Simulation summary

Task: estimate the PBEsol result for CuFeCoSnGe (space group Pmma) (spins 90° spiral) (remark: doubtful).
Answer: ΔE vs. the FM-start solution 35.80 meV per Fe atom